formula, space group, functional, volume [Å³/atom]
AgCaGaMg, F-43m, PET-OMAD-S (machine-learned potential), 20.7
Hf2Pd9Pt3Sc2, I4/mmm, r2SCAN, 15.8